First-principles data

With PBE+D4, we obtain for trigonal Al3B5N8 (P3m1) (remark: doubtful: it includes the strain energy of another functional's geometry) a formation energy of -0.6 eV per atom.
With BLYP, we obtain for hexagonal AgBC (P63/mmc) (remark: doubtful: it relaxed to a cell whose proportions differ from the given one's by over 8%) a formation energy of 0.2 eV per atom.
With DFT-PBE, we obtain for rhombohedral PbHgSeTe (R3m) (remark: doubtful: it includes the strain energy of another functional's geometry) a formation energy of -0.2 eV per atom.
With DFT-r2SCAN, we obtain for monoclinic Mg4Te3S (Cm) a formation energy of -1.2 eV per atom.
With PET-OMAD-S+D3(BJ) (machine-learned potential), we obtain for orthorhombic AlB7N8 (Amm2) a formation energy of -1.2 eV per atom.
Calculations on W3MoSe3Te5 (Pm) with DFT (LDA) yield a formation energy of -0.3 eV per atom.
Calculations on orthorhombic IrCuGe2 (Pnnm) with RPBE yield a formation energy of -0.1 eV per atom.
Calculations on tetragonal NiPtAg2Co4 (P4/mmm) with DFT-PBE (remark: doubtful: it includes the strain energy of another functional's geometry) yield a formation energy of 0.4 eV per atom.
Calculations on a freestanding sheet of TaWSe4 with RPBE (remark: doubtful: it includes the strain energy of another functional's geometry) yield a formation energy of -0.6 eV per atom.
With SevenNet-l3i5 (machine-learned potential), we obtain for monoclinic ZrTi3Si2Ge2 (Pm) a formation energy of -0.7 eV per atom.
Calculations on ScLu2AlO6 (R3) with SevenNet-0 (machine-learned potential) yield a formation energy of -3.5 eV per atom.
Calculations on monoclinic AlLuO3 (C2/m) with DFT-PBE yield a formation energy of -3.2 eV per atom.
With PET-OMat-S (machine-learned potential), we obtain for trigonal HgZnBiCl (P3m1) a formation energy of -0.3 eV per atom.
With DFT-PBE, we obtain for trigonal ScAlAs2 (P3m1) a formation energy of -0.6 eV per atom.
Calculations on BiNbSe4 (Cm) with PET-OMat-S (machine-learned potential) yield a formation energy of -0.4 eV per atom.
Calculations on cubic NiV2 (Fm-3m) with PET-OMat-S (machine-learned potential) yield a formation energy of 0.5 eV per atom.